compound, symmetry, system, theory, remark, result
LaYV₂O₈, I4̄m2, pressurized to 12 GPa, HSE, -, volume 13.1 Å³/atom
strontium aluminum niobate, Fm3̄m, +1.6% uniaxial deformation along [110], GGA-PBEsol, -, volume 11.8 Å³/atom
Ti₃Cu₂, I4/mmm, pressurized to 4 GPa, LDA, -, density of states within about 0.2 eV of the Fermi level 0.963 states/eV per atom
NaLiCo₂O₄, R3̄m, superlattice with 1/1 periodicity, PET-MAD-S 1.6+D3(BJ) (machine-learned potential), -, mean lattice thermal conductivity at 300 K 25.55 W/(m K); lattice thermal conductivity across the c axis at 300 K 35.16 W/(m K); lattice thermal conductivity along the c axis at 300 K 6.342 W/(m K); mean lattice thermal conductivity at 300 K with a single isotope of each element 25.89 W/(m K)
NaZnSH, R3̄m, -, r²SCAN, -, static dielectric constant 8.7
hexagonal WC, P-6m2, +2.4% uniaxial strain along [0001], r²SCAN, -, mean transverse strain -0.401 %
Zr₈Co₂NiPt, P422, -, GGA-PBEsol, -, density of states within about 0.4 eV of the Fermi level 1.202 states/eV per atom; shear modulus (Hill average) 29.23 GPa; Young's modulus (Hill average) 81.81 GPa; elastic constant C11 185.3 GPa; elastic constant C12 145.0 GPa; elastic constant C13 96.20 GPa
CrFe₂Pd₂, I4/mmm, pressurized to 3 GPa, r²SCAN, doubtful, lattice constant a 2.695 Å; lattice constant c 18.49 Å; density 9.313 g/cm³; mean distance to the nearest neighbour 2.615 Å; shortest distance from Cr to its first shell of neighbours 2.608 Å; longest distance from Cr to its first shell of neighbours 2.695 Å
Ta3S2, I4/mmm, on the lattice of V3S2, rVV10, "doubtful: a control may not isolate what it is meant to, or may not be quite as described; without LO-TO splitting", highest zone-center phonon 393 cm-1
AgTl₂GaF₆, P3̄m1, -, GGA-PBEsol, without LO-TO splitting, highest zone-center phonon 486 cm-1
ZrMo₂Si₆, C222, -, HSE, -, formation energy -0.49 eV/atom
ScIn₃AlN₅, R3m, +3% uniaxial deformation along [11̄00], HSE, -, lowest optical phonon at the zone centre (negative if imaginary) 56.51 cm⁻¹
CoNiGeSi, Pmn2₁, -, GGA-PBEsol, -, volume 12.2 Å³/atom
dizirconium carbide, R3̄m, -, AM05, -, volume 16.8 Å³/atom
CaMgAsCl, R-3m, at 1.5 GPa, HSE06+D3, -, lattice constant a 4.265 Å; lattice constant c 35.79 Å; density 3.088 g/cm³; mean distance to the nearest neighbour 2.673 Å; shortest distance from Ca to its first shell of neighbours 2.748 Å; longest distance from Ca to its first shell of neighbours 3.042 Å
Rh₂PdGa, I4/mmm, -, GGA-PBEsol, -, density of states within about 0.2 eV of the Fermi level 1.264 states/eV per atom; mean Fermi velocity 2.309 10⁵ m/s; shear modulus (Hill average) 71.45 GPa; Young's modulus (Hill average) 193.9 GPa; elastic constant C11 279.7 GPa; elastic constant C12 193.7 GPa